Calculations on v_{Nb}× in Nb2VSi6 (C222) (36 atoms/cell) with r2SCAN+SOC yield a density of states within about 0.4 eV of the Fermi level of 0.331 states/eV per atom.

With DFT-LDA, we obtain for ordered KBa1.5Ca1.5 (R3m) a density of states within about 0.4 eV of the Fermi level of 1.449 states/eV per atom.

Calculations on CoNiPt6Si8 (Cm) with AM05 yield a density of states within about 0.4 eV of the Fermi level of 0.263 states/eV per atom and an energy of mixing from NiPt3Si4 and CoPt3Si4 in the Pm structure of -1.771 meV/atom.

With AM05, we obtain for hexagonal NbB2 a density of states within about 0.4 eV of the Fermi level of 0.317 states/eV per atom.

With PW91, we obtain for Zn_{Ni} in CaNi2Si (P63/mmc) (1 out of 16) a density of states within about 0.4 eV of the Fermi level of 0.530 states/eV per atom.

With DFT (PBEsol), we obtain for Al substituting for Ti in a sheet of ZrTiSe4 (under +0.5% of biaxial strain in its plane, 16.7% Al) a density of states within about 0.4 eV of the Fermi level of 0.178 states/eV per atom.

Calculations on VSn3S8 (P-3m1) with PBE+D3(BJ) yield a density of states within about 0.4 eV of the Fermi level of 0.399 states/eV per atom, a spin polarisation near the Fermi level of 59.84 % and a largest spin moment on one atom of 1.018 μB.

With r2SCAN meta-GGA, we obtain for Nb3TiO8 (Cmmm) a density of states within about 0.4 eV of the Fermi level of 0.374 states/eV per atom.

With PBE+D3(BJ), we obtain for Sn_{In} (next to 1 P and 3 Sb) in In3PSb2 (P3m1) (1 out of 12) a density of states within about 0.4 eV of the Fermi level of 0.123 states/eV per atom.

With DFT (PBE), we obtain for V_{As}× in BAlAsSb (Pmm2) (32 atoms/cell) a density of states within about 0.4 eV of the Fermi level of 0.112 states/eV per atom.

With DFT (PBE), we obtain for V_{W}× in TaWC2 (P-6m2) (32 atoms/cell) (remark: doubtful) a density of states within about 0.4 eV of the Fermi level of 0.356 states/eV per atom.

With DFT (PBE), we obtain for V_{N}× (site 3 of 5) in Ta4Nb2CN5 (Pm) (24 atoms/cell) (remark: doubtful: the average over energy may be far from the value at the Fermi level itself, and can even change the other way) a density of states within about 0.4 eV of the Fermi level of 0.153 states/eV per atom.

Calculations on Co_{Fe} in β-FeB (Pnma) (Co doping level: 25%) with r2SCAN meta-GGA yield a density of states within about 0.4 eV of the Fermi level of 0.597 states/eV per atom, a spin polarisation near the Fermi level of -31.75 %, a net spin moment of the cell of 5.078 μB and a largest spin moment on one atom of 1.931 μB.

Calculations on Ir3Pd (Pm-3m) with DFT (PBE) yield a density of states within about 0.4 eV of the Fermi level of 1.485 states/eV per atom, a highest zone-centre vibration of the computed cell of 207.7 cm⁻¹, a Drude plasma energy (mean over directions) of 8.033 eV, a resistivity times mean free path, ρλ (mean over directions) of 3.737 10⁻¹⁶ Ω m², an energy of mixing from Pd and Ir in the Fm-3m structure of 182.4 meV/atom and a shear modulus (Hill average) of 141.2 GPa.

Calculations on a neutral S vacancy (next to 3 Mo) in TiMoS4 (P-6m2) (24-atom cell) with optB88-vdW yield a density of states within about 0.4 eV of the Fermi level of 0.322 states/eV per atom.

With DFT (PBEsol), we obtain for Ir substituting for Pt in PtIn2 (Fm-3m) (1 in 8) a density of states within about 0.4 eV of the Fermi level of 0.423 states/eV per atom.